DFT-r2SCAN gives tetragonal Sc4Se3Sn [No. 139] a N(EF) with SOC of 0.44 per eV per atom.

DFT-r2SCAN gives orthorhombic Ga3La3Pt [No. 44] a N(EF) with SOC of 0.96 per eV per atom.

r2SCAN+rVV10 predicts that Pd2AuTe4 [C2/m] has a N(EF) with SOC of 0.54 per eV per atom.

DFT-r2SCAN gives tetragonal AlGe3Ir4Sr2 [No. 115] a N(EF) with SOC of 0.40 per eV per atom.